{"compound": "Rb2SnS3", "space_group": "C2/m", "method": "r²SCAN+rVV10", "calculated smallest direct gap [eV]": 2.79, "calculated SOC-corrected band gap [eV]": 2.79}
{"compound": "C8H8CuN2O6", "space_group": "P21/c", "method": "r²SCAN+rVV10", "incompressibility [GPa]": 15}
{"compound": "Ca2FeIrO6 double perovskite", "method": "r²SCAN+U", "remark": "Some of its fitted couplings may be false, so none of these values can be relied on", "θCW [K]": -88}
{"compound": "Co6Sc5Ti", "space_group": "Cmmm", "method": "DFT (r2SCAN)", "cell volume per atom [Å³ per atom]": 15.1}